Computed values

When Ca3Mg2NbO6 (space group C2) is calculated with optB86b-vdW (remark: doubtful: it includes the strain energy of another functional's geometry), the enthalpy of mixing ΔH_mix from the C2/m end members Mg5NbO6 and Ca5NbO6 is 36.44 meV per atom.